Calculations on TlScO2 [Ima2] with sX-LDA yield a calculated band gap Eg of 3.21 eV.
Calculations on trigonal Ca₃Cu₆As₃SbP₂ [#157] with MACE-MPA-0 (machine-learned potential) yield a compression modulus of 59 GPa.
Calculations on the monoclinic ordered Cs₀.₅Rb₀.₅BiS₂(100) surface [#5] (15.7-Å-thick slab) with mBEEF yield an electron affinity (EA) of 2.76 eV.
With HSE06, we obtain for the orthorhombic magnesium ditelluride(010) surface [#58] (17.6-Å-thick slab) a mean distance to the closest neighbouring atom of 2.797 Å, a vertical distance between the film's topmost and bottommost nuclei of 15.99 Å and a shortest interatomic distance of 2.739 Å.
Calculations on the (10-10) surface of Zr3Ni4Si2 [P-62m] (21.8 Å film) with HSE06 yield a calculated band gap Eg of 0.00 eV.
With r2SCAN, we obtain for Li substituting for W in tetragonal WO3 [P4/ncc] (1 in 8) a lattice parameter along the a axis of 5.519 Å, a c-axis length of 7.374 Å, an avg. dopant–NN distance (5 neighbors) of 1.914 Å and a relative change in volume per atom of 3.715 %.
With SevenNet-0 (machine-learned potential), we obtain for a free-standing 2D crystal of monoclinic MgMn₂Cl₆ [#12] (1L) (remark: not the ground state; doubtful: it includes the strain energy of another functional's geometry) an E_f of -1.44 eV/atom.
With PBEsol+DMFT, we obtain for the (10-10) surface of MnCoGe [P-62m] (10.5 Å film) a largest lasting magnetic moment of any d shell in the paramagnetic regime of 3.530 μB and an instantaneous d-shell moment (maximum over sites) of 3.674 μB.
Calculations on a neutral vacant palladium site (VPd) (next to 3 In and 9 Pd) in rhombohedral Pd₅In [#155] (24-atom simulation cell, Pd-rich chemical potentials) with r2SCAN+SOC (remark: doubtful: it includes the strain energy of another functional's geometry) yield a defect formation enthalpy ΔHf of 0.97 eV.
Calculations on monoclinic Al₃Ga₃S₆Te₂Se [#8] with PET-OMat-S (machine-learned potential) yield a compression modulus of 30 GPa.
With HLE17, we obtain for the neutral cadmium self-interstitial (Cdᵢ) in monoclinic ordered Mg₀.₁₂₅Cd₀.₁₂₅Zn₀.₇₅O [#6] (supercell size: 32 atoms) a calculated widest band gap in the vicinity of the Fermi level of 1.183 eV and a calculated HOMO-LUMO energy gap ΔEHL of 0.545 eV.
Calculations on the hexagonal BaTlSb(112̄0) surface [#186] (9.7-Å-thick slab) with r2SCAN+SOC yield a calculated band gap Eg of 0.81 eV.
With HSE06, we obtain for the cubic TiPdZnAl(110) surface [#216] (4.4-Å-thick slab) (remark: doubtful: it includes the strain energy of another functional's geometry) a surface energy γ of 1.49 J/m^2.
Calculations on CdH2F4 [Fddd] with PBEsol yield an atomic volume of 10.3 Å^3/atom.
Calculations on trigonal RbMnVCl₆ [#149] with PBEsol yield a compression modulus of 19 GPa.
With PBEsol, we obtain for monoclinic TiSi₄C₅ [#8] an E_f of -0.17 eV/atom.